{"formula": "ZnPtF6", "sg": "R-3", "case": "interstitial F, in the growth that favours it most", "xc": "r2SCAN with HSE06 band edges", "remark": "further charges may be stable", "formation energy with Fermi level in mid gap [eV]": 2.22}